Simulation summary

Compound  Case  Method  Remark  Result
aluminum vacancy near the interface of (0001)-oriented Al0.25Ga0.75N with Al2O3  depth 3.4 Å in Al0.25Ga0.75N, interface 1 = Ga-polar (0001) Al0.25Ga0.75N meeting Al2O3, 4 N nearest neighbours  HSE06  one site in one model; this method missed its lab check  transition level above valence band of Al0.25Ga0.75N (0/-1) 1.39 eV; transition level below conduction band of Al0.25Ga0.75N (0/-1) 2.33 eV; transition level above valence band of amorphous Al2O3 (0/-1) 1.60 eV; transition level below conduction band of amorphous Al2O3 (0/-1) 3.84 eV; transition level above valence band of Al0.25Ga0.75N (-1/-2) 1.87 eV; transition level below conduction band of Al0.25Ga0.75N (-1/-2) 1.84 eV
O_i at the SiO2/Al0.25Ga0.75N interface for both polarities of Al0.25Ga0.75N  0.4 Å into the amorphous SiO2 from interface 2, the N face, (000-1), of Al0.25Ga0.75N against SiO2, bonded to 1 N + 1 Si at charge +1, bonded to 1 Al + 1 Ga + 1 Si at charge -2  HISS  one site in one model; includes a wider rearrangement of the stack; the same calculation in HSE06 missed its lab check  transition level above valence band of Al0.25Ga0.75N (+1/0) 0.99 eV
Al dangling bond backed by three N, with the Al replaced by Si, near the Si3N4/polar Al0.25Ga0.75N interfaces  depth 0.7 Å in Al0.25Ga0.75N from interface 1 between metal-polar (0001) Al0.25Ga0.75N and Si3N4  HSE06  one site in one model; one charge is only metastable; the carrier is trapped on other atoms nearby; this method missed its lab check  transition level above valence band of Al0.25Ga0.75N (0/-1) 4.39 eV; transition level above valence band of Al0.25Ga0.75N (-1/-2) 4.53 eV